First-principles data

## orthorhombic Ti3CoPd2Ge3 (Amm2, orthorhombic), (010) surface plane, 17.2 Å thick
DFT-PBE results
average nearest-neighbor distance: 2.508 Å
film thickness (nucleus to nucleus): 15.64 Å
shortest interatomic distance: 2.359 Å

## tetragonal TaSiAs (P4/nmm, tetragonal)
DFT-r2SCAN results
lattice parameter a: 3.502 Å
lattice constant c: 7.880 Å
crystal density: 9.757 g/cm^3
average nearest-neighbor distance: 2.609 Å
shortest interatomic distance: 2.476 Å
lab value: a = 3.499, c = 7.857 Å (tetragonal)